r2SCAN run on monoclinic Ca2LaSbO6 (Pc, #7), Sb-121 Mossbauer data finished: Sb Mössbauer isomer shift with respect to InSb = 8.23 mm/s, Mössbauer quadrupole coupling of antimony = 1.07 mm/s, electric field gradient V_zz at Sb = -2.43 ×10²¹ V/m², electric field gradient asymmetry η at the antimony nucleus = 0.63
r2SCAN+rVV10 run on orthorhombic BiAlS3 (Ama2, #40) finished: absolute value of the nuclear quadrupole coupling constant of aluminum = 7.59 MHz, highest Al NQR frequency = 2.13 MHz
r2SCAN shifted to the HSE06 gap run on orthorhombic LaNdAl2O6 (Imm2, #44) finished: refractive index n along [100] at λ = 589 nm = 2.03, n (E ∥ b, λ = 589 nm) = 2.02, refractive index along the c axis at 589 nm = 2.05
HSE06 run on rhombohedral ZnAl4As4Se (R3m, #160) finished: computed bandgap energy = 2.1 eV
r2SCAN run on tetragonal MgIr2Sn (P4/mmm, #123) finished: shear elastic modulus = 77.9 GPa, modulus of elasticity = 206 GPa, lateral contraction ratio ν = 0.32, crystallographic density D_x = 13.9 g/cc, inverse volume compressibility = 191 GPa, Ranganathan–Ostoja-Starzewski anisotropy index = 1.5
r2SCAN+U+rVV10 shifted to the HSE06 gap run on orthorhombic TlMnCl4 (Cccm, #66) finished: computed blueshift of the absorption onset from the bandgap = 0.34 eV, direct absorption edge (α = 10 μm⁻¹) = 3.45 eV, absorption coefficient at 589 nm from direct transitions = 1.4 per μm, theoretical maximum power conversion efficiency of a 0.5 μm thick solar cell from direct absorption = 19.6 %
r2SCAN run on Sc6CoZn5 (Cmmm) finished: Sc 3d projected DOS at the Fermi level (states/eV per Sc atom) = 0.90, Co 3d projected DOS at the Fermi level (states/eV per Co atom) = 0.21, Zn 3d projected DOS at the Fermi level (states/eV per Zn atom) = 0.017
HSE06 run on CdTc2O8 (P-3m1) finished: computed bandgap energy = 4.7 eV
r2SCAN+rVV10 run on orthorhombic Rb5OIBr2 (Immm, #71) finished: conduction-band effective mass = 0.39 m₀
r2SCAN+rVV10 run on tetragonal La5InTe8 (I-4, #82) finished: bulk modulus B = 50 GPa
r2SCAN run on ThCr2Si2-type RbCo2Se2 (I4/mmm, #139) finished: average Bader volume of Rb = 25.9 Å^3, average Bader volume of Co = 12.9 Å^3, average Bader volume of Se = 29.0 Å^3
r2SCAN run on tetragonal Ba3RhO5 (P4/mbm, #127) finished: magnetization M = 0.3 μB per atom
r2SCAN+rVV10 run on monoclinic K2HgNpS4 (P2/m, #10) finished: cell volume per atom = 26 Å3/atom
r2SCAN run on monoclinic SrTiF6·2H2O (P21/c, #14) finished: energy above the convex hull = 0.0 meV atom⁻¹, atomization energy per atom = 4.62 eV/atom, crystallographic density D_x = 2.96 g/cc
r2SCAN run on monoclinic YInGa2S6 (C2/c, #15) finished: dE_g/dP = 73.2 meV/GPa, computed band gap volume deformation potential = -4.94 eV, computed logarithmic volume derivative of the minimum direct bandgap = -4.58 eV, inverse volume compressibility = 67.5 GPa
r2SCAN run on hexagonal TaWIr6 (P-6m2, #187) finished: total DOS at the Fermi energy calculated with SOC = 0.41 per eV per atom, cohesive energy E_c including the spin-orbit interaction = 7.24 eV/atom